{"compound": "transition state of the gas-phase protolysis Pt(acac)2 + HN(CH3)2 → Pt(N(CH3)2)(acac) + Hacac", "system": "singlet path; Hacac: acetylacetone (enol), acac: acetylacetonate", "method": "ωB97X-D3(BJ)", "absolute value of the imaginary frequency [cm^-1]": 82, "Hirshfeld charge of the first reactant fragment [e]": 0.07}
{"compound": "transition state of the gas-phase ligand exchange Ru(MeCp)2 + Al(CH3)3 → Ru(MeCp)(CH3) + Al(MeCp)(CH3)2", "system": "spin multiplicity 1, reaction step 1/2", "method": "ωB97X-D3(BJ)", "absolute value of the imaginary frequency [cm^-1]": 135, "Hirshfeld charge of the first reactant fragment [e]": 0.27}
{"compound": "the transition state of the gas-phase abstraction Rh(EtCp)(chd) + OH → Rh(cyclo[CH2CHCHCHCHCH])(EtCp) + H2O", "system": "doublet path; chd: 1,3-cyclohexadiene", "method": "ωB97X-D3(BJ)", "absolute value of the imaginary frequency [cm^-1]": 1667, "bond length d_Rh–O of the additional bond between the two reacting species [Å]": 2.10, "Mayer bond order of the additional Rh–O bond between the two reactants": 0.50, "Hirshfeld charge of the first reactant fragment [e]": 0.17, "spin density summed over the first reactant's atoms": 0.93}
{"compound": "first transition state encountered when aqueous F⁻ breaks the Sc-O bond of Sc(OH)2(H2O)-OSc(OH)2(H2O) (a cluster representing Sc2O3)", "system": "3 further explicit waters, etchant at 1 mol/L, a path on which the metal first binds the new group; at this point: Sc-F forms", "method": "B3LYP-D4/C-PCM", "absolute value of the imaginary frequency [cm^-1]": 114, "angle between the incoming and leaving groups at the reaction center [°]": 77}
{"compound": "the transition state of the gas-phase protolysis NiCp2 + CH3C(O)OH → Ni(CH3C(O)O)Cp + CpH", "system": "triplet path", "method": "ωB97X-D3(BJ)", "absolute value of the imaginary frequency [cm^-1]": 1372, "Hirshfeld charge of the first reactant fragment [e]": 0.12, "spin density summed over the first reactant's atoms": 1.94}
{"compound": "protolysis transition state (GaF3 + CH3C(O)OH → Ga(CH3C(O)O)F2 + HF, gas phase)", "system": "via the spin-singlet route", "method": "ωB97X-D3(BJ)", "absolute value of the imaginary frequency [cm^-1]": 189, "Hirshfeld charge of the first reactant fragment [e]": -0.06}
{"compound": "TS of the protolysis MoO2Br2(g) + CH3SH(g) → MoO2(CH3S)Br(g) + HBr(g)", "system": "via the spin-singlet route", "method": "ωB97X-D3(BJ)", "absolute value of the imaginary frequency [cm^-1]": 287, "Hirshfeld charge of the first reactant fragment [e]": -0.09}
{"compound": "transition state of the gas-phase reaction CoCp2 + Si(OCH3)(OSiH3)3 → Co(CH3O)Cp + Si(OSiH3)3(cyclo[CHCHCHCHCH])", "system": "doublet path, step 2 of 2; second reactant: a molecular model of a methoxy group; surface modeled: silica", "method": "ωB97X-D3(BJ)", "remark": "another of the model's groups binds in the highest saddle, which may lie too low; spin-contaminated", "absolute value of the imaginary frequency [cm^-1]": 95, "bond length d_Co–O of the additional bond between the two reacting species [Å]": 2.33, "Mayer bond order of the additional Co–O bond between the two reactants": 0.16, "Hirshfeld charge of the first reactant fragment [e]": 0.26, "spin density summed over the first reactant's atoms": 0.97}
{"compound": "TS of the protolysis Hf(OH)3Cl(g) + H2O(g) → Hf(OH)4(g) + HCl(g)", "system": "via the spin-singlet route", "method": "ωB97X-D3(BJ)", "absolute value of the imaginary frequency [cm^-1]": 192, "Hirshfeld charge of the first reactant fragment [e]": 0.03}
{"compound": "transition state for gas-phase ligand exchange between GeCl4 and GeH4 to give GeHCl3 and GeH3Cl", "system": "via the spin-singlet route", "method": "ωB97X-D3(BJ)", "absolute value of the imaginary frequency [cm^-1]": 309, "length of the additional Ge–Ge bond between the two reactants [Å]": 3.16, "MBO(Ge–Ge) for the extra bond between the two reactants": 0.13, "Hirshfeld charge of the first reactant fragment [e]": -0.15}
{"compound": "gas-phase abstraction TS for SiH2I2 + Br → SiHI2 + HBr", "system": "on the doublet potential energy surface", "method": "ωB97X-D3(BJ)", "absolute value of the imaginary frequency [cm^-1]": 1126, "bond length d_Si–Br of the additional bond between the two reacting species [Å]": 3.39, "Mayer bond order of the additional Si–Br bond between the two reactants": 0.17, "Hirshfeld charge of the first reactant fragment [e]": 0.16, "spin density summed over the first reactant's atoms": 0.59}
{"compound": "TS of the protolysis RuF5(g) + HCOOH(g) → Ru(HCOO)F4(g) + HF(g)", "system": "quartet spin surface", "method": "ωB97X-D3(BJ)", "absolute value of the imaginary frequency [cm^-1]": 158, "Hirshfeld charge of the first reactant fragment [e]": -0.02, "spin density summed over the first reactant's atoms": 2.91}
{"compound": "TS of the protolysis Al(CH3)ClI(g) + HI(g) → AlClI2(g) + CH4(g)", "system": "via the spin-singlet route", "method": "ωB97X-D3(BJ)", "absolute value of the imaginary frequency [cm^-1]": 829, "bond length d_Al–H of the additional bond between the two reacting species [Å]": 1.91, "Mayer bond order of the additional Al–H bond between the two reactants": 0.14, "Hirshfeld charge of the first reactant fragment [e]": -0.11}
{"compound": "protolysis transition state (In(CH3)3 + (CH3)2NNH2 → In(CH3N(CH3)NH)(CH3)2 + CH4, gas phase)", "system": "via the spin-singlet route", "method": "ωB97X-D3(BJ)", "absolute value of the imaginary frequency [cm^-1]": 1554, "Hirshfeld charge of the first reactant fragment [e]": 0.04}
{"compound": "the transition state of the gas-phase protolysis CrO2Cl2 + N2H4 → CrO2(NH2NH)Cl + HCl", "system": "singlet path", "method": "ωB97X-D3(BJ)", "absolute value of the imaginary frequency [cm^-1]": 108, "bond length d_Cl–H of the additional bond between the two reacting species [Å]": 2.14, "Mayer bond order of the additional Cl–H bond between the two reactants": 0.16, "Hirshfeld charge of the first reactant fragment [e]": -0.44}
{"compound": "transition state for gas-phase ligand exchange between GaH2(CH3) and AlH3 to give GaH3 and AlH2(CH3)", "system": "via the spin-singlet route", "method": "ωB97X-D3(BJ)", "absolute value of the imaginary frequency [cm^-1]": 354, "bond length d_Ga–Al of the additional bond between the two reacting species [Å]": 2.57, "Mayer bond order of the additional Ga–Al bond between the two reactants": 0.35, "bond length d_H–Al of the additional bond between the two reacting species [Å]": 1.67, "Mayer bond order of the additional H–Al bond between the two reactants": 0.60, "Hirshfeld charge of the first reactant fragment [e]": -0.01}
{"compound": "oxidative addition (OA) saddle point of the gas-phase reaction PtCl2(CO)2 + H2S → PtH(SH)Cl2(CO)2", "system": "via the spin-singlet route", "method": "ωB97X-D3(BJ)", "absolute value of the imaginary frequency [cm^-1]": 823, "Hirshfeld charge of the first reactant fragment [e]": -0.04}
{"compound": "transition state of the gas-phase reaction CoCp2 + Si(NH2)4 → Co(NH2)Cp + Si(NH2)3(cyclo[CHCHCHCHCH])", "system": "doublet path; second reactant: a molecular model of an amino group; surface modeled: silicon nitride", "method": "ωB97X-D3(BJ)", "remark": "another of the model's groups binds in the highest saddle, which may lie too low", "absolute value of the imaginary frequency [cm^-1]": 176, "bond length d_Co–N of the additional bond between the two reacting species [Å]": 1.99, "Mayer bond order of the additional Co–N bond between the two reactants": 0.56, "Hirshfeld charge of the first reactant fragment [e]": -0.23, "spin density summed over the first reactant's atoms": 1.00}
{"compound": "transition state of the gas-phase ligand exchange MoHCp(CO)3 + Zn(C2H5)2 → Mo(C2H5)Cp(CO)3 + ZnH(C2H5)", "system": "via the spin-singlet route", "method": "ωB97X-D3(BJ)", "absolute value of the imaginary frequency [cm^-1]": 305, "bond length d_Mo–Zn of the additional bond between the two reacting species [Å]": 2.76, "Mayer bond order of the additional Mo–Zn bond between the two reactants": 0.30, "Hirshfeld charge of the first reactant fragment [e]": 0.12}